Task: estimate the optB88-vdW result for Va$_{\mathrm{Ca}}$[0] (5-fold site) in calcium germanide Ca$_{5}$Ge$_{3}$ (I4/mcm) (32-atom cell) (remark: doubtful: the average over energy may be far from the value at the Fermi level itself, and can even change the other way).
Answer: density of states within about 0.4 eV of the Fermi energy 0.558 states/eV per atom

Task: estimate the r²SCAN result for the cadmium zinc sulfide CdZn$_{5}$S$_{6}$ (R3).
Answer: lattice parameter a 6.695 angstrom and c-axis length 18.98 angstrom

Task: estimate the PBEsol result for Rh$_{\mathrm{Ge}}$ in half-Heusler PtTiGe (1 in 8) (remark: doubtful).
Answer: total magnetization of the cell 0.333 μB and largest on-site spin moment 0.152 μB

Q: What does r²SCAN+SOC give for the (0001) surface of Ta2W5 (R-3m) (19.3 Å film)?
A: The surface energy γ is 3.73 J/m2.